When a neutral C vacancy (site 1 of 2) in V5Al2C3 (space group R-3m) (40-atom cell) is calculated with v2-sregTM, the density of states within about 0.4 eV of the Fermi level is 0.556 states/eV per atom.

When a neutral Pt-on-Ag antisite in PtPd2Ag3 (space group P-3m1) (36-atom cell) is calculated with r2SCAN-L, the density of states within about 0.4 eV of the Fermi level is 0.713 states/eV per atom.